Computed values

crystal & symmetry & functional & calculated energy gap [eV] \\
\hline
Nb2Mo2VCr3C4 & I4mm & DFT-HSE06 & 0.00 \\
AlB5N6 & P3m1 & DD-RSH-CAM & 5.63 \\